{"compound": "α-quartz silicon dioxide", "system": "complex formed by a missing O atom and Si-site P (VO–PSi), charge +1", "method": "r2SCAN meta-GGA", "remark": "such values missed their lab check", "initial-state chemical shift of the O 1s binding energy with respect to the defect-free host, averaged over 2 atoms located 1.9 Å from the center of the defect [eV]": 2.25, "initial-state O 1s core-level shift ΔEB with respect to the perfect crystal for the atom at 2.0 Å from the defect centre [eV]": 2.20, "initial-state O 1s core-level shift ΔEB with respect to the perfect crystal for the atom at 2.6 Å from the defect centre [eV]": 1.21, "initial-state O 1s core-level shift ΔEB with respect to the perfect crystal for the atom at 2.7 Å from the defect centre [eV]": 1.22, "initial-state O 1s core-level shift ΔEB with respect to the perfect crystal for the atom at 2.9 Å from the defect centre [eV]": 1.30, "average initial-state O 1s core-level shift (CLS, binding-energy scale) from pristine bulk for 2 atoms in the shell 3.4 Å from the defect center, lower in value of the shell's 2 environments [eV]": 0.75}
{"compound": "interstitially incorporated O2 molecule in amorphous indium-zinc oxide (In:Zn molar ratio of 5:1)", "system": "at a site beside a void where it rests at charge 0 as a triplet O2 molecule, with O bonded to In at 2.37 Å, In at 2.44 Å, and O bonded to no metal", "method": "HSE06 (relaxed in HSE06)", "remark": "a learned potential made the glass; not checked against measurements, and a related check on crystals missed; one site in one model; includes a lasting rearrangement of the glass", "(0/-) CTL below the CBM [eV]": 0.35, "(-/2-) CTL below the CBM [eV]": -0.27}
{"compound": "ruthenium metal", "space_group": "P63/mmc", "system": "Cr at a substitutional site (CrRu)", "method": "r2SCAN + defect scattering theory", "remark": "it's magnetic in only some functionals", "direction-averaged residual resistivity per atomic percent in the dilute limit [μΩ cm per at.%]": 1.90, "Δρ0,a/c in the dilute limit [μΩ cm per at.%]": 1.97, "c-axis residual resistivity per atomic percent in the dilute limit [μΩ cm per at.%]": 1.77}
{"compound": "polar orthorhombic (Pca21) ZrO2 with Gd on 6.25% of the cation sites and compensating vacancies on 1.56% of the O sites", "system": "(001) film at +3% biaxial strain, one quasi-random Zr30Gd2O63 cell, uniform polarization reversal with the polar and spacer layers swapping roles", "method": "DFT-LDA", "remark": "not checked against measurements", "transition-state energy for polarization switching, relative to the initial polar state [meV per formula unit]": 11.1, "energy of the switched state relative to the initial state, with the dopant sites unchanged [meV per formula unit]": -3.3, "half the switched polarization along c [μC cm⁻²]": 41.5}
{"compound": "free-standing ZrO2 slab (parent phase: monoclinic P21/c, orientation: (100), cation layers: 6)", "system": "with 1 HCl taken up on each face per 28 Å² cell", "method": "r2SCAN+rVV10", "remark": "not checked against measurements; sensitive to the arrangement of H; the k-mesh can miss a band edge", "average bulk-based EA of the two surfaces [eV]": 4.54}
{"compound": "rock-salt TaC", "space_group": "Fm-3m", "system": "interstitial B, in the lowest form on its migration path", "method": "RPBE", "remark": "a rival form or path lies close; not checked against measurements", "trace of the relaxation volume tensor [Å³]": 8.0}
{"compound": "stepped Cl-covered Si(001)-(2×1) with SB steps of the rebonded type", "system": "reaction SiH2(g) + Cl* → SiH2Cl* (insertion in a surface bond) at a surface Si atom that is rebonded to a step, 4.73 nm² cell", "method": "r2SCAN+rVV10", "remark": "not checked against measurements; a higher saddle may lie on the way; a structure isn't fully relaxed", "transition-state energy relative to the separated reactants [eV]": -0.59}
{"compound": "CaCu5-type SrCu5", "method": "RPBE", "remark": "not checked against measurements", "AFS (sum of spin-up and spin-down) [Å⁻²]": 26.9, "vF (Fermi-surface average) [×10⁵ m/s]": 7.50, "electronic density of states at the Fermi energy, N(EF) [states/(eV atom)]": 0.446}
{"compound": "substitution step from [WO2(C2H4NO2)(OH)(H2O)] + C2H5NO2 to [WO2(C2H4NO2)(C2H5NO2)(OH)] + H2O in water", "system": "ligand, in any protonation state: glycinate", "method": "DLPNO-CCSD(T)/CBS//B3LYP-D4 plus ωB97M-V/SMD solvation with no outer waters", "remark": "not checked against measurements, and ωB97M-V/SMD's mean absolute error on binding constants is 8.1 log units", "logarithmic equilibrium constant log K at 25 °C": 3.2}
{"compound": "Si-O bond breaking by HF(aq) together with H3O⁺(aq) in a cluster model of HSQ (SiH(OH)2-OSiH3)", "system": "3 further explicit waters, etchant at 1 mol/L, its parts already together, associative path", "method": "ωB97M-V/SMD//B3LYP-D4", "remark": "this method missed its lab check", "activation free energy at 25 °C (largest rise from the reactants or any earlier minimum) [kJ mol⁻¹]": 58.9, "log10 of the Eyring rate constant per bond (s⁻¹) at 25 °C and 1 M preassociated etchant": 2.5}
{"compound": "Hf0.5Zr0.5O2:Y (Pca2₁, 6.25% cation-site substitution, 1.56% of O sites vacant for charge balance)", "system": "(111) film at +2% biaxial strain, one quasi-random Hf15Zr15Y2O63 cell, uniform polarization reversal through the tetragonal structure", "method": "r2SCAN+rVV10", "remark": "this method missed its lab check; real films switch at far lower fields", "intrinsic coercive field from the maximum slope of the switching path, forward [MV/cm]": 7.5, "Ec (intrinsic, max. path slope, backward) [MV/cm]": 6.8}
{"compound": "GaN (wurtzite), Ca content 8.33% and Ti content 8.33% of cation sites", "system": "stress-free, one quasi-random Ga40Ca4Ti4N48 cell, single domain", "method": "DFT-LDA", "remark": "the same calculation in r2SCAN+rVV10 missed its lab check", "piezoelectric modulus d33 [pm/V]": 5.5, "piezoelectric modulus d31 [pm/V]": -2.2, "piezoelectric modulus d15 [pm/V]": -4.0, "d33,f with in-plane substrate clamping, along c [pm/V]": 3.87}
{"compound": "Al(CH2CHCH2)(C2H5)2 adsorbed on Al/Co-terminated CoAl(110)", "method": "rev-vdW-DF2", "remark": "this method missed its lab check on binding energies; a bond is so stretched that an adsorbate may be little more than its pieces", "ΔG_ads (harmonic approximation, 200 °C, 10 Pa) [eV]": -1.45, "ΔG_ads (harmonic approximation, 300 °C, 10 Pa) [eV]": -1.16, "ΔG_ads (harmonic approximation, 400 °C, 10 Pa) [eV]": -0.88}
{"compound": "the gas-phase reaction Co(iPr-amd)3 + H2O → Co(OH)(iPr-amd)2 + HiPr-amd", "system": "iPr-amd: N,N'-diisopropylacetamidinato", "method": "ωB97M(2)//PBE0-D3(BJ)", "remark": "not checked against measurements; a ground state's spin is unsure", "ΔH_298K for the reaction [kJ mol⁻¹]": 100.7}
{"compound": "[Ru(H2O)6]^3+ + C4H5NO4^2- = [Ru(C4H5NO4)(H2O)3]^+ + 3 H2O (aqueous)", "system": "ligand, in any protonation state: L-aspartate", "method": "ωB97M-V/C-PCM//B3LYP-D4 with no outer waters", "remark": "the same calculation in ωB97M-V/SMD missed its lab check", "base-10 logarithm of the binding constant K at 25 °C": 59.7}
{"compound": "organosilicate glass (SiCOH) with CH3/Si = 1/3 (Si30C10O55H30 model)", "system": "one CO2 molecule, at one cell's bottleneck, in a ring of 11 Si and 11 O atoms, centred 2.1 Å from the nearest atom of the undisturbed glass, closest contact O to H 2.34 Å", "method": "PBE0-D3(BJ) on r2SCAN+rVV10 geometries", "remark": "not checked against measurements; the glass is a bond-switching model", "ETS − E_gas for permeation (TS: highest point of the easiest path through the glass, gas: free-gas reference state) [eV]": 0.38, "migration barrier from the lowest-energy site to the highest saddle point on the most favorable path through the glass [eV]": 0.79}
{"compound": "B-covered Ni(111) surface (atomic B adlayer)", "system": "0.85 nm² cell", "method": "rev-vdW-DF2", "remark": "not checked against measurements; lies above a mixture of thinner and denser layers in rev-vdW-DF2", "E_f per adsorbate at 16.5 nm⁻² (average, referenced to BH3(g) and H2(g)) [eV]": -1.11, "E_f per adsorbate at 18.9 nm⁻² (average, referenced to BH3(g) and H2(g)) [eV]": -1.13}
{"compound": "gaseous P(SiH3)2", "system": "name: bis(silyl)phosphorus", "method": "ωB97M-V without VV10//ωB97X-D3(BJ)", "remark": "not checked against measurements", "isotropic static electronic polarizability [Å³]": 12.8}
{"compound": "rhombohedral YOF", "space_group": "R-3m", "system": "Ru on Y's site", "method": "DD-RSH-CAM", "full width at half maximum of the emission band at 300 K for hole capture at charge -1 [eV]": 0.75}
{"compound": "O dangling bond (backed by one Hf) with F in place of the O near the interface of amorphous HfO2 on monolayer WS2", "system": "2.0 Å into the amorphous HfO2 from interface 1", "method": "r2SCAN+rVV10", "remark": "one site in one model; shallow levels aren't counted", "stable net charge for a Fermi energy anywhere between the band edges of the WS2 monolayer [e]": 0.00}
{"compound": "lone Mo atom on a substrate-free pristine 1H-NbS2 single layer", "system": "at the transition state for passing through", "method": "rev-vdW-DF2", "E_def of the sheet [eV]": 5.46}
{"compound": "In0.5Al0.5As coherently grown on (001)-oriented In0.5Ga0.5As", "system": "mean line of the regular As atoms inside the In0.5Al0.5As in a stack", "method": "r2SCAN ΔSCF on HSE06 geometries", "remark": "one small model of the interface; the alloy is an ordered stand-in; includes this model's interface dipole", "ΔBE(As 3d) vs. the In0.5Ga0.5As interior mean [eV]": -0.04}
{"compound": "tetragonal (P42/nmc) ZrO2 with Al on 6.25% of the cation sites and compensating vacancies on 1.56% of the O sites", "system": "clamped to the polar phase's (111) plane at +3% biaxial strain, in its own lowest orientation, one quasi-random Zr30Al2O63 cell", "method": "r2SCAN+rVV10", "remark": "the tetragonal cell is distorted, and is tetragonal only on average", "Bader charge of Al (average) [e]": 2.59, "Bader charge of Zr (average) [e]": 2.69, "Bader charge of O (average) [e]": -1.36}
{"compound": "non-crystalline In–Ga–Zn oxide with [In]:[Ga]:[Zn] = 1:3:6", "system": "O atom (neighbours Ga at 1.86 Å (which has 4 O), Ga at 1.86 Å (4 O), Zn at 2.06 Å (4 O); 2.3 Å from the defect) at an O vacancy (charge +2; the missing O was bonded to 1 In, 1 Ga and 1 Zn; nearest metals Ga at 2.3 Å, Zn at 2.4 Å, In at 2.5 Å, Ga at 2.7 Å and Zn at 3.2 Å)", "method": "r2SCAN ΔSCF", "remark": "not checked against measurements; a learned potential made the glass; without the cell's charged background, about 0.2 eV higher per unit of positive charge", "O 1s chemical shift in binding energy, referenced to the average of all O sites in the defect-free film [eV]": 0.14}